Formula  Space group  Functional  zz component of the Th electric-field-gradient tensor in its principal axis system [×10²¹ V/m²]  Electric field gradient asymmetry η at the thorium nucleus  Th quadrupolar coupling magnitude [MHz]  max. NQR freq. (Th) [MHz]  zz component of the O electric-field-gradient tensor in its principal axis system [×10²¹ V/m²]  Electric field gradient asymmetry η at the oxygen nucleus
ThOS  P4/nmm, No. 129  DFT (r2SCAN)  2.36  0.00  178  53.4  0.62  0.00